{"formula": "e + CoOCl → O + CoCl+ + 2e (dissociative ionization, gas phase)", "xc": "PBE0-D3(BJ)//ωB97X-D3(BJ)", "remark": "not checked against measurements", "0 K thermochemical limit for the reaction [eV]": 12.74}
{"formula": "the gas-phase dissociative ionization e⁻ + MoOF2 → MoF2⁺ + O + 2 e⁻", "xc": "r2SCAN-D4//ωB97X-D3(BJ)", "remark": "not checked against measurements", "0 K thermochemical limit for the reaction [eV]": 15.77}